Calculated properties

decomposition of surface-bound BCl2 to surface-bound BCl and chlorine adatom on Mo(110) by optB88-vdW//rev-vdW-DF2 (remark: not checked against measurements) -> ΔrE for separately adsorbed species -1.17 eV
bare Ru(0001) surface, reaction Ru(chd)(CO)3 → Ru(chd)(CO)2* + CO* (Ru(chd)(CO)3 = tricarbonyl(1,3-cyclohexadiene)ruthenium) at a full inhibitor layer of acetylacetone (enol) (bound by Hacac → C5H7O2* + ½ H2; 2.5 per nm²), 1.57 nm² periodic slab model by rev-vdW-DF2//r2SCAN+rVV10 (remark: not checked against measurements; the inhibitors move aside, over an unknown barrier) -> ΔEr for forming the adsorbed products from the non-interacting reactants -1.45 eV
CCCC* dissociation into CCC* and C* on the Si-terminated NbSi2(10-12) surface by rev-vdW-DF2 (remark: not checked against measurements; the surface itself rearranges) -> ΔrE for separately adsorbed species 0.45 eV
amorphous SiO2 surface bearing 4.1 OH groups per nm², reaction O-[C3H9Si]* + RuCp2 → O-Ru(C5H5)* + [C3H9Si]C5H5 (RuCp2 = bis(cyclopentadienyl)ruthenium) at a full inhibitor layer of (dimethylamino)trimethylsilane (bound by SiMe3(NMe2) + H* → SiC3H9* + C2H7N; 2.8 per nm²), 1.45 nm² periodic slab model by HSE06-D3(BJ)//r2SCAN+rVV10 (remark: not checked against measurements; one patch of a glass that a learned potential made; the slab has a lower form) -> ΔEr for forming the adsorbed products from the non-interacting reactants 2.55 eV, overall reaction energy, separated reactants to separated products 3.69 eV
surface reaction CC(CF3)O_ads → CF3CO_ads + C_ads over Rh(111) by r2SCAN+rVV10//rev-vdW-DF2 (remark: not checked against measurements; the slab's lower magnetic state isn't used) -> ΔrE for separately adsorbed species -0.23 eV
otherwise H-covered Si(110), reaction AlCl3(g) → AlCl2* + Cl* (dissociative adsorption) at two bonded surface atoms (bare Si and bare Si), 1.25 nm² cell by HSE06-D3(BJ)//r2SCAN+rVV10 with a CCSD(T) cluster correction (remark: not checked against measurements) -> ΔE_rxn from the separated reactants to the product -2.17 eV
reaction Ir(CH2CHCHCH2)(Cp)* → Ir(cyclo[CCHCHCHCH])(CH2CHCHCH2)* + H* on Ir(211) by optB88-vdW//rev-vdW-DF2 (remark: this method puts whole depositions too far uphill) -> ΔrE for separately adsorbed species -1.79 eV